Within r²SCAN, VAu4 [I4/mmm] ((001) in-plane biaxial strain of +1.5%) is found to have a min. optical phonon freq. at Γ (imag. as negative) of 45.76 cm⁻¹.